r²SCAN predicts that a lead atom occupying a magnesium lattice site (Pb_Mg) in MgLa2InN (P4/mmm) (1 in 6) has a substitution energy of 0.28 eV. OFR2 gives Ga substituting for Zn in HfZrZn4 (F-43m) (1 in 16) (remark: doubtful: it includes the strain energy of another functional's geometry) a substitution energy of -0.54 eV. GGA-PBEsol gives I substituting for Te in Hf5Te4 (I4/m) (1 in 12) a substitution energy of 0.77 eV. HSE gives a silicon atom occupying a tin lattice site (Si_Sn) in ZrPt6Sn (P4/mmm) (1 in 4) a substitution energy of 0.54 eV.